Simulation summary

1. trigonal S8 Se2 Sn4 Zr1 in #156, biaxially strained by +1% in the (0001) plane: PBE+D3(BJ) a-axis lattice constant 3.732 angstrom, c-axis length 28.92 angstrom, ρ 4.668 g cm⁻³, average nearest-neighbor distance 2.609 angstrom, minimum first-shell coordination distance d_min of Se 2.696 angstrom, maximum first-shell bond length around selenium 2.697 angstrom